First-principles data

When C on the S site (C_S) in 2H-molybdenum(IV) sulfide [P63/mmc, #194] (2H polytype, at the measured lattice, charge -2, atom: Mo with 1 C at 2.02 Å and 5 S at 2.42 Å, 2.0 Å from the defect) is calculated with HSE06 ΔSCF on r²SCAN geometries (remark: such values missed their lab check, which had only other elements), the Mo 3d XPS chemical shift relative to the defect-free host is -1.09 eV.